A neutral germanium vacancy (V_Ge) (next to 1 C) in SnGe2C [No. 187] (32-atom supercell, elemental reference states) was studied in r2SCAN, where its formation energy E_f equals 2.04 eV.
Within SOGGA, neutral yttrium on the zinc site (Y_Zn) in intermetallic Y2CoZn [No. 123] (32-atom supercell, elemental reference states) (remark: doubtful: it includes the strain energy of another functional's geometry) is found to have a formation energy E_f of 1.33 eV.
A neutral niobium vacancy (V_Nb) (site 2 of 3) in niobium germanide Nb10Ge7 [No. 162] (germanium-rich, 34 atoms/cell) was studied in r2SCAN, where its formation energy E_f equals 1.02 eV.
A neutral gallium vacancy (V_Ga) in CsGaBr4 (cesium tetrabromogallate) [No. 62] (24-atom supercell, elemental reference states) was studied in r2SCAN (remark: doubtful: it includes the strain energy of another functional's geometry), where its formation energy E_f equals 5.35 eV.
A neutral platinum vacancy (V_Pt) (site 2 of 3) in ordered SrPt2Ga0.5Al1.5 [No. 115] (30-atom supercell, elemental reference states) was studied in HSE06 (remark: doubtful: it includes the strain energy of another functional's geometry), where its formation energy E_f equals 1.98 eV.
Within r2SCAN-L, a neutral C interstitial in La2IrPt3Si4 [P-4m2] (40-atom cell, from the pure elements) (remark: doubtful: it includes the strain energy of another functional's geometry) is found to have a formation energy E_f of 2.63 eV.
Within PBEsol, a neutral Ni vacancy (12-fold site) in YNi3Zn2 [Cmmm] (36-atom cell, from the pure elements) is found to have a formation energy E_f of 1.29 eV.
A neutral rhodium vacancy (V_Rh) in intermetallic YTi2Rh2 [No. 139] (25-atom supercell, elemental reference states) was studied in PBEsol, where its formation energy E_f equals 3.36 eV.
Within LDA, a neutral arsenic vacancy (V_As) (site 6 of 6) in In3Ga4PAs6 [No. 160] (42-atom supercell, elemental reference states) (remark: doubtful: it includes the strain energy of another functional's geometry) is found to have a formation energy E_f of 2.34 eV.
Neutral cadmium on the tellurium site (Cd_Te) (site 2 of 2) in Cd7Se5Te2 [No. 160] (42-atom supercell, elemental reference states) was studied in HSE06 (remark: doubtful: it includes the strain energy of another functional's geometry), where its formation energy E_f equals 3.10 eV.
A neutral oxygen self-interstitial (O_i) in MgZrGe2O7 [No. 5] (33-atom supercell, elemental reference states) was studied in PBEsol, where its formation energy E_f equals 2.34 eV.
Within SOGGA, a neutral nitrogen vacancy (V_N) (site 3 of 4) in hafnium titanium nitride HfTi5N6 [No. 123] (48-atom supercell, elemental reference states) (remark: doubtful: it includes the strain energy of another functional's geometry) is found to have a formation energy E_f of 2.90 eV.
Within r2SCAN+D3(BJ), neutral tin on the sulfur site (Sn_S) (next to 1 Pt and 2 Sn) in tin platinum sulfide Sn3PtS8 [No. 166] (24-atom supercell, elemental reference states) is found to have a formation energy E_f of 1.64 eV.
Within AM05, a neutral Sn vacancy (next to 4 Ge) in Sn4Ge3Si3 [Cm] (30-atom cell, from the pure elements) (remark: doubtful: it includes the strain energy of another functional's geometry) is found to have a formation energy E_f of 0.05 eV.
A neutral Au vacancy in Mg2AuIn [P4/mmm] (32-atom cell, from the pure elements) was studied in SOGGA (remark: doubtful: it includes the strain energy of another functional's geometry), where its formation energy E_f equals 1.16 eV.
Within HSE06, neutral selenium on the sulfur site (Se_S) (site 4 of 4) in ordered CdS0.5Se0.5 [No. 160] (48-atom supercell, elemental reference states) (remark: doubtful: it includes the strain energy of another functional's geometry) is found to have a formation energy E_f of -0.02 eV.
A neutral gallium vacancy (V_Ga) (site 2 of 2) in gallium aluminum antimonide Ga2Al5Sb7 [No. 160] (42-atom supercell, elemental reference states) was studied in PET-MAD-S 1.6+D3(BJ) (machine-learned potential), where its formation energy E_f equals 2.69 eV.
Neutral palladium on the gallium site (Pd_Ga) in intermetallic ZrPd5Ga [No. 123] (28-atom supercell, elemental reference states) was studied in optPBE-vdW, where its formation energy E_f equals 2.92 eV.
A neutral indium vacancy (V_In) (site 4 of 6) in In6P5Sb [No. 156] (36-atom supercell, elemental reference states) was studied in PBEsol, where its formation energy E_f equals 4.01 eV.
Neutral bismuth on the zinc site (Bi_Zn) in intermetallic Ti6ZnBi [No. 200] (32-atom supercell, elemental reference states) was studied in HSE06 (remark: doubtful: it includes the strain energy of another functional's geometry), where its formation energy E_f equals -0.38 eV.
A neutral Se-on-Te antisite in a sheet of Mo2Se3Te (36-atom cell, from the pure elements) was studied in r2SCAN, where its formation energy E_f equals -0.76 eV.
Neutral chromium on the palladium site (Cr_Pd) (site 2 of 5) in intermetallic CrPd14Ga [No. 123] (32-atom supercell, elemental reference states) was studied in r2SCAN+rVV10, where its formation energy E_f equals -0.45 eV.
A neutral palladium vacancy (V_Pd) in potassium palladium oxide K2PdO2 [No. 36] (30-atom supercell, elemental reference states) was studied in PBEsol, where its formation energy E_f equals 2.03 eV.
Within PBEsol, neutral titanium on the niobium site (Ti_Nb) in titanium niobium carbide TiNbC [No. 166] (24-atom supercell, elemental reference states) is found to have a formation energy E_f of -0.24 eV.